When Mo substituting for Nb in Zr3NbN4 (R-3m) (1 in 4) is calculated with r2SCAN meta-GGA, the lattice constant a is 3.217 Å, the lattice constant c is 31.23 Å, the mean distance from the doped site to its 6 nearest neighbours is 2.267 Å and the change in volume per atom is -0.363 %.

When hexagonal Ti6Bi2P (P-62m, no. 189) is calculated with MACE-MPA-0 (machine-learned potential), the shear modulus (Hill average) is 56.79 GPa, the Young's modulus (Hill average) is 145.9 GPa, the elastic constant C11 is 211.9 GPa, the elastic constant C12 is 93.53 GPa, the elastic constant C13 is 83.99 GPa and the elastic constant C33 is 119.7 GPa.

When tetragonal IrRhCo2 (I-4m2, no. 119) is calculated with r2SCAN meta-GGA, the lattice constant a is 3.693 Å, the lattice constant c is 7.385 Å, the density is 13.62 g/cm³, the mean distance to the nearest neighbour is 2.611 Å and the shortest distance between two atoms is 2.611 Å.

When hexagonal AlTiSiN(10-10) (P6_3mc, no. 186) (4.9 Å film) is calculated with DFT-LDA (remark: doubtful: a label or description may not fit the structure that was computed), the ionization energy is 3.88 eV.

We ran N12 on tetragonal PtAuSn4(101) (P4/mmm, no. 123) (11.4 Å film) (remark: doubtful: it includes the strain energy of another functional's geometry) and found that its surface energy is 0.46 J/m2.

When orthorhombic Zr3GaN(110) (Cmcm, no. 63) (9.7 Å film) is calculated with r2SCAN meta-GGA, the mean distance to the nearest neighbour is 2.315 Å, the distance between the film's outermost nuclei is 8.508 Å and the shortest distance between two atoms is 2.071 Å.

When tetragonal Ba5Sr4Mg(101) (P4/mmm, no. 123) (17.2 Å film) is calculated with r2SCAN meta-GGA, the mean distance to the nearest neighbour is 4.152 Å, the distance between the film's outermost nuclei is 16.77 Å and the shortest distance between two atoms is 3.702 Å.

We ran HISS on Cu2CrSe4 (I-42m) and found that its calculated band gap is 1.18 eV.

When cubic SnPo(110) (F-43m, no. 216) (12.7 Å film) is calculated with DFT-LDA, the electron affinity is 4.62 eV.

When a (110) film of Ca2Pd2In3 (about 8 Å thick (on the ordered crystal's own axes), with Li for the outermost Ca) is calculated with r2SCAN meta-GGA, the work function is 4.03 eV.

When Si2GeSn (R-3m) is calculated with LAK, the density of states within about 0.4 eV of the Fermi level is 0.021 states/eV per atom.

We ran r²SCAN+SOC on the (001) surface of La2AsSe (I41/amd) (6.1 Å film) and found that its calculated band gap is 0.00 eV.